Calculated properties

AgNi2Cu3 (P6/mmm, #191) by PET-OMat-S (machine-learned potential) -> formation energy 0.2 eV per atom
WPt5 (P-62m, #189), at 3 GPa by r2SCAN+SOC -> V/N 15 Å³ per atom
LaSeO (I4/mmm, #139) by GGA-PBEsol -> K0 74 GPa
LaSnO (P4/nmm) by MACE-MPA-0 (machine-learned potential) -> formation energy -2.3 eV per atom
Rh3Ni (P-6m2) by r2SCAN meta-GGA (remark: not the ground state; doubtful) -> V/N 13 Å³ per atom
BeO2 (Pa-3, #205), under biaxial strain of +2% in the (001) plane by GGA-PBEsol -> V/N 7 Å³ per atom
V3AlC2 (P63/mmc, #194) by r2SCAN meta-GGA -> basal-plane ρe-ph at 300 K 18.81 μΩ-cm, phonon-limited resistivity along the c axis at 300 K 58.24 μΩ-cm, λep 0.278, mean free path of electrons at 300 K 6.673 nm
ZrCuAg2 (I-4m2), on the lattice of ZrAuAg2 by WC -> density of states N(E) averaged over approximately EF ± 0.2 eV 0.741 states/eV per atom, average band velocity magnitude at EF 3.773 10⁵ m/s
Sc3In2GaN6 (P-3m1) by r2SCAN meta-GGA -> formation energy -1.1 eV per atom
Hg4Zn3Se2Te5 (R3m), +1.6% biaxial strain in the (11-20) plane by r2SCAN meta-GGA -> a 4.459 Å, lattice constant c 77.49 Å, mass per unit volume 6.804 g cm⁻³, average nearest-neighbor distance ⟨dNN⟩ 2.672 Å, shortest bond length from Te to its first coordination sphere 2.660 Å, largest Te–ligand distance in the first coordination shell 2.855 Å
Cd2Al2S2Se3 (P-3m1) by rVV10 -> directionally averaged hole effective mass (harmonic mean) 0.378 m_e, GH 19.30 GPa, E_Hill 50.14 GPa, second-order elastic constant C11 86.99 GPa, second-order elastic constant C12 35.87 GPa
Ge2N2O (Cmc21, #36) by PET-OMAD-S (machine-learned potential) -> GH 58.66 GPa, E_Hill 140.1 GPa, Poisson's ratio (Hill) 0.194, speed of sound (longitudinal, polycrystalline) 5.828 km/s, transverse wave speed cT in a polycrystalline solid 3.591 km/s, Debye temperature derived from elastic moduli 491.6 K
LaPdGe2Si (I4mm, #107) by GGA-PBEsol -> V/N 19 Å³ per atom
ordered In0.5Ga0.5P0.75Sb0.25 (Amm2, #38) by GGA-PBEsol -> Debye temperature derived from elastic moduli 298.5 K
NbZrTa2Ge2 (I4mm, #107) by PET-MAD-S 1.6 (machine-learned potential) -> V/N 18 Å³ per atom
ScCa2BiO6 (R3) by r2SCAN+D3(BJ)-ATM -> V/N 13 Å³ per atom
Sn2O3 (R-3) by r2SCAN+rVV10 -> V/N 17 Å³ per atom
RbNa2As (Fm-3m, #225) by TASK -> theoretical band gap Eg 2.7 eV
AuGaSe2 (R-3m, #166), at the lattice parameters of AuAlSe2 by r2SCAN meta-GGA -> theoretical smallest direct gap 0.680 eV
TaTiGe (Fmmm) by r2SCAN meta-GGA -> V/N 16 Å³ per atom
ScPt7 (Fm-3m, #225) by DFT-LDA -> density of states N(E) averaged over approximately EF ± 0.2 eV 1.025 states/eV per atom
Mn7S3Te4 (Imm2, #44) by GGA-PBEsol (remark: not the ground state) -> K0 32 GPa
NiRuAl2 (I-4m2) by r2SCAN+rVV10 -> V/N 13 Å³ per atom
Hf2ZrTe3S2Se (Cm, #8) by optB88-vdW -> theoretical band gap Eg 0.0 eV